Calculated properties

Q: What does PBEsol give for ZrPt2Zn (space group Fm-3m, No. 225)?
A: The density of states within about 0.2 eV of the Fermi level is 0.502 states/eV per atom, the mean Fermi velocity is 6.707 10⁵ m/s, the Drude plasma energy (mean over directions) is 5.925 eV and the resistivity times mean free path, ρλ (mean over directions) is 9.538 10⁻¹⁶ Ω m².

Task: estimate the WC result for NaAlSi (space group P-6m2, No. 187).
Answer: density of states within about 0.2 eV of the Fermi level 0.246 states/eV per atom and mean Fermi velocity 5.182 10⁵ m/s

Q: What does PBEsol give for FeGa2Te4 (space group P-42m) (-3.6% uniaxial strain along [001], other dimensions held) (remark: not the ground state)?
A: The density of states within about 0.2 eV of the Fermi level is 0.486 states/eV per atom, the spin polarisation near the Fermi level is -57.37 %, the largest spin moment on one atom is 3.008 μB, the energy relative to the unstrained cell is 6.421 meV/atom and the uniaxial stress, positive in tension is -1.948 GPa.

Q: What does rev-vdW-DF2 give for In3NPAs (space group P3m1, No. 156) (at a pressure of 2 GPa)?
A: The density of states within about 0.2 eV of the Fermi level is 0.117 states/eV per atom.

Task: estimate the HSE06 result for Pd5PtAg2 (space group P2/m).
Answer: density of states within about 0.2 eV of the Fermi level 0.787 states/eV per atom

Task: estimate the OFR2 result for PtCu3 (space group Cmmm).
Answer: density of states within about 0.2 eV of the Fermi level 0.346 states/eV per atom and mean Fermi velocity 6.782 10⁵ m/s

Task: estimate the TPSS result for hcp Ir (space group P63/mmc).
Answer: density of states within about 0.2 eV of the Fermi level 1.187 states/eV per atom

Task: estimate the HSE06 result for ZrVP (space group I4/mmm, No. 139).
Answer: density of states within about 0.2 eV of the Fermi level 0.380 states/eV per atom

Q: What does r2SCAN give for PtCo2Pd (space group P4mm, No. 99) (constrained to the FeCo2Pd lattice) (remark: doubtful: it relaxed to a cell whose proportions differ from the given one's by over 8%)?
A: The density of states within about 0.2 eV of the Fermi level is 0.804 states/eV per atom, the mean Fermi velocity is 3.783 10⁵ m/s, the spin polarisation near the Fermi level is -66.71 % and the largest spin moment on one atom is 2.121 μB.

Q: What does BLYP give for Zr3TiO (space group Pm-3m, No. 221)?
A: The density of states within about 0.2 eV of the Fermi level is 0.853 states/eV per atom.

Task: estimate the AM05 result for TiZnBi (space group I4/mmm).
Answer: density of states within about 0.2 eV of the Fermi level 0.659 states/eV per atom

Task: estimate the LDA result for MnCoNi4 (space group Pmm2) (at 20 GPa).
Answer: density of states within about 0.2 eV of the Fermi level 1.591 states/eV per atom, spin polarisation near the Fermi level -6.19 % and largest spin moment on one atom 1.502 μB

Q: What does rVV10 give for SrLaCuGa (space group F-43m, No. 216) (constrained to the CaLaCuGa lattice)?
A: The density of states within about 0.2 eV of the Fermi level is 0.679 states/eV per atom and the mean Fermi velocity is 4.562 10⁵ m/s.

Q: What does r2SCAN give for CaAgCuSi2 (space group I-4m2, No. 119) (at a pressure of 3 GPa)?
A: The density of states within about 0.2 eV of the Fermi level is 0.262 states/eV per atom.

Task: estimate the r2SCAN result for Sn7Sb (space group I-42m, No. 121).
Answer: density of states within about 0.2 eV of the Fermi level 0.467 states/eV per atom

Task: estimate the r2SCAN result for Pt5Zn (space group C2/m, No. 12).
Answer: density of states within about 0.2 eV of the Fermi level 0.897 states/eV per atom